First-principles data

Calculations on monoclinic AgLa2S4 (#14) with r2SCAN yield a nearest-neighbour spacing d(S–S) of 2.09 Å, a d_NN(Ag–S) of 2.44 Å and a d_NN(La–S) of 2.88 Å.
With r2SCAN+rVV10, we obtain for triclinic AgHF5 (#2) a d_NN(H–F) of 1.14 Å and a d_NN(Ag–F) of 1.88 Å.
With r2SCAN, we obtain for tetragonal IrTaTi2 (#131) a nearest-neighbour spacing d(Ti–Ti) of 2.51 Å, a nearest-neighbour spacing d(Ta–Ta) of 2.54 Å and a d_NN(Ti–Ir) of 2.81 Å.
With r2SCAN, we obtain for trigonal CdRbAsF6 (#149) a d_NN(As–F) of 2.06 Å, a d_NN(Cd–F) of 2.24 Å and a d_NN(Rb–F) of 2.84 Å.
With r2SCAN, we obtain for C14 Co2Mg a nearest-neighbour spacing d(Co–Co) of 2.37 Å and a d_NN(Mg–Co) of 2.81 Å.
With r2SCAN+U, we obtain for orthorhombic CrSr2O4 (#62) a d_NN(Cr–O) of 1.74 Å and a d_NN(Sr–O) of 2.37 Å.
Calculations on trigonal PdYKCl6 (#149) with r2SCAN+rVV10 yield a d_NN(Pd–Cl) of 2.53 Å, a d_NN(Y–Cl) of 2.64 Å and a d_NN(K–Cl) of 3.07 Å.
With r2SCAN, we obtain for Rb2BaLaF8 (I-4m2) a d_NN(La–F) of 2.44 Å, a d_NN(Ba–F) of 2.67 Å and a d_NN(Rb–F) of 2.83 Å.
With r2SCAN, we obtain for cubic HfGe (#225) a d_NN(Hf–Ge) of 2.71 Å.
With r2SCAN, we obtain for monoclinic V2CuTe4 (#6) a d_NN(Cu–Te) of 2.53 Å and a d_NN(V–Te) of 2.63 Å.
With r2SCAN, we obtain for VNiGa (P63/mmc) a d_NN(Ni–Ga) of 2.39 Å and a nearest-neighbour spacing d(V–V) of 2.58 Å.
Calculations on tetragonal Zn5Pt2Rh (#139) with r2SCAN yield a d_NN(Pt–Zn) of 2.64 Å, a d_NN(Rh–Zn) of 2.68 Å and a nearest-neighbour spacing d(Zn–Zn) of 2.68 Å.
With r2SCAN, we obtain for LiRuO4 (Cmcm) a d_NN(Ru–O) of 1.71 Å and a d_NN(Li–O) of 2.07 Å.
Calculations on Rb2PdI2Cl4 (I4/mmm) with r2SCAN+rVV10 yield a d_NN(Pd–Cl) of 2.31 Å, a nearest-neighbour spacing d(I–I) of 2.85 Å and a d_NN(Rb–Cl) of 3.59 Å.
Calculations on Na2PuBr6 (Pnnm) with r2SCAN+U yield a d_NN(Pu–Br) of 2.77 Å and a d_NN(Na–Br) of 2.94 Å.
With r2SCAN+U, we obtain for rhombohedral NpCd2PbO6 (#146) a d_NN(Np–O) of 2.08 Å, a d_NN(Cd–O) of 2.23 Å and a d_NN(Pb–O) of 2.39 Å.
Calculations on monoclinic ZnTi8C4 (#12) with r2SCAN yield a d_NN(Ti–C) of 2.09 Å and a d_NN(Ti–Zn) of 2.96 Å.
With r2SCAN+rVV10, we obtain for monoclinic Ba3SbAs (#14) a d_NN(Ba–As) of 3.18 Å and a d_NN(Ba–Sb) of 3.48 Å.
With r2SCAN, we obtain for hexagonal Al3Rh2La (#191) a d_NN(Rh–Al) of 2.59 Å and a d_NN(La–Rh) of 3.20 Å.
With r2SCAN, we obtain for Mo4Cr2Zn3C3 (C2/c) a d_NN(Cr–C) of 2.01 Å, a d_NN(Mo–C) of 2.08 Å and a d_NN(Cr–Zn) of 2.69 Å.
With r2SCAN, we obtain for orthorhombic Al2ZnPt2RhZr3 (#38) a d_NN(Rh–Al) of 2.52 Å, a d_NN(Rh–Zn) of 2.63 Å, a d_NN(Pt–Al) of 2.68 Å and a d_NN(Zr–Pt) of 2.80 Å.
Calculations on KMgAlF6 (Imma) with r2SCAN yield a d_NN(Al–F) of 1.79 Å, a d_NN(Mg–F) of 1.95 Å and a d_NN(K–F) of 2.74 Å.
Calculations on monoclinic SrBa2 (#8) with r2SCAN yield a d_NN(Ba–Sr) of 4.39 Å, a nearest-neighbour spacing d(Sr–Sr) of 4.41 Å and a nearest-neighbour spacing d(Ba–Ba) of 4.43 Å.
With r2SCAN+rVV10, we obtain for trigonal BiAgCaCl6 (#163) a d_NN(Bi–Cl) of 2.72 Å, a d_NN(Ca–Cl) of 2.73 Å and a d_NN(Ag–Cl) of 2.75 Å.